Calculated properties

When the Tm-Os compound Tm3Os in Pnma is calculated with r²SCAN, the coherence length without defects in r2SCAN is 1398 nm, the London penetration depth without defects in r2SCAN is 113 nm, the product of λ and the phonons' mean square energy is 43 meV² and the logarithmic mean energy of the phonons that couple in r2SCAN is 8.8 meV. When zirconium titanium carbide (ZrTi5C3) in C2/m is calculated with r²SCAN, the coherence length without defects in r2SCAN is 1008 nm, the London penetration depth without defects in r2SCAN is 75 nm, the product of λ and the phonons' mean square energy in r2SCAN is 532 meV², the logarithmic mean energy of the phonons that couple in r2SCAN is 29.5 meV and the thermodynamic critical field at 0 K is 3 mT. When the Ho-Au compound HoAu in Cmcm is calculated with r²SCAN, the coherence length without defects in r2SCAN is 4072 nm, the London penetration depth without defects in r2SCAN is 58 nm, the product of λ and the phonons' mean square energy is 40 meV² and the logarithmic mean energy of the phonons that couple in r2SCAN is 7.8 meV. When Tm6YS8 in Fm-3m is calculated with r²SCAN, the coherence length without defects in r2SCAN is 2900 nm, the London penetration depth without defects in r2SCAN is 50 nm, the product of λ and the phonons' mean square energy in r2SCAN is 145 meV² and the logarithmic mean energy of the phonons that couple in r2SCAN is 14.1 meV.